| compound | symmetry | case | method | ΔE<sub>f</sub> [eV] |
|---|---|---|---|---|
| monoclinic ZnBeTe<sub>2</sub> | Cm | neutral vacant Te site (site 1 of 4), 32-atom cell, chemical potentials of the pure elements | r2SCAN meta-GGA | 3.48 |